Computed values

According to vdW-DF-cx, ordered In$_{0.5}$Al$_{0.5}$N (I-42d) has a mean atomic volume of 13.0 Å^3/atom.
At the DFT (PBEsol) level, ordered In$_{0.5}$Al$_{0.5}$P (P-4m2) (+3% biaxial strain in the (100) plane, other dimensions held) (remark: doubtful) shows a static k value of 12.9.
At the hybrid DFT (HSE06) level, Pd$_{2}$Ag$_{2}$Al (Fmmm) shows a mean atomic volume of 15.7 Å^3/atom.
According to r2SCAN+D3(BJ), KAl$_{2}$BiO$_{6}$ (R3) (at 8 GPa) has a mean atomic volume of 10.4 Å^3/atom.
At the DFT (r2SCAN) level, Hf$_{3}$Nb$_{5}$Ru$_{4}$ (I4/mmm) shows a lattice parameter a of 4.507 angstrom, a c-axis lattice parameter of 20.43 angstrom, a mass density of 11.24 g/cm^3, an average nearest-neighbour interatomic distance of 2.792 angstrom, a minimum first-shell coordination distance d$_{min}$ of Nb of 2.754 angstrom and a largest Nb–ligand distance in the first coordination shell of 3.201 angstrom.
At the DFT-LDA level, MgSc$_{2}$O$_{4}$ (R3m) shows a conduction-band effective mass of 0.95 m₀.
At the hybrid DFT (HSE06) level, LiSr$_{2}$AgAs$_{2}$ (P-6m2) (on the lattice of LiSr2AgP2) shows a calculated direct band gap of 1.232 eV.
According to PET-OMAD-S (machine-learned potential), CaAgIn$_{2}$ (R3m) has a shear modulus (VRH average) of 18.59 GPa, an isotropic Young's modulus in the Voigt–Reuss–Hill (VRH) scheme of 48.47 GPa, an elastic constant C$_{11}$ of 89.48 GPa, an elastic constant C$_{12}$ of 43.98 GPa, an elastic constant C$_{13}$ of 31.60 GPa and an elastic constant C$_{33}$ of 35.03 GPa.